Computed values

compound, space group, system, method, WF [eV]
Co₂ZrP₂, -, "film, in (100) orientation,, ≈7-Å-thick layer with the outermost Co substituted by Ni, indices in the ordered crystal's lattice basis", DFT-HSE06, 4.49
FeRh2Ge, I4/mmm, "(100) surface, 5.9 Å film", DFT-PBEsol, 4.74
Ir₃Mg₂Sb(101̄0) slab, P3̄m1, 11.5 Å thick, HISS, 4.24
L21 AlNi₂Sc(110) slab, -, 4.2 Å thick, DFT-PBEsol, 3.57
ordered Ge₂.₅Si₁.₅C(010) slab, Imm2, 5.4 Å thick, DFT-r2SCAN, 4.74
uranium monosilicide (USi), Pnma, "(010) face, 5.2 Å thick", BEEF-vdW, 3.95
Nb3Au2, I4/mmm, "(110) surface, 9.5 Å film", vdW-DF2, 4.92
WRu3CoSi5, P4mm, "(110) surface, 4.1 Å film", DFT-HSE06, 4.89